DFT results

- layered hexagonal phase of AlN containing zinc at 8.33% and hafnium at 8.33% of the cation sites, constrained to stay flat, pinned to the wurtzite polymorph's (0001) surface mesh, biaxial in-plane strain of +1%, cation disorder from a single Al<sub>40</sub>Zn<sub>4</sub>Hf<sub>4</sub>N<sub>48</sub> SQS: r2SCAN+rVV10 (remark: not checked against measurements) energy relative to the wurtzite film 290.7 meV per formula unit